ωB97M-V//ωB97X-D3(BJ) gives the gas-phase dissociative electron attachment e⁻ + GaHMe2 → GaMe2⁻ + H (remark: not checked against measurements) a thermochemical reaction threshold ΔE(0 K) of 2.44 eV.

transition-state theory on HSE06-D3(BJ)//r²SCAN+rVV10 predicts that the reaction O-H* + Hf(MeCp)2Me2 → O-Hf(MeCp)2Me* + CH4 (Hf(MeCp)2Me2 = dimethylbis(methylcyclopentadienyl)hafnium) at a full inhibitor layer of acetic acid (bound by AcOH + OH* → C2H3O2* + H2O; 6.7 per nm²), less one molecule per cell, on amorphous HfO2 with 6.7 OH per nm² (1.19 nm² cell, gas at 10 Pa) (remark: not checked against measurements; a surface atom is drawn up, over an unknown barrier; an unconfirmed saddle; one patch of a glass that a learned potential made; with estimated vibrations) has a log10 of the site-normalised net rate (s⁻¹) at 150 °C, parallel reactions not considered of -11.4, a log10 of the site-normalised net rate (s⁻¹) at 250 °C, parallel reactions not considered of -9.7 and a log10 of the site-normalised net rate (s⁻¹) at 350 °C, parallel reactions not considered of -8.4.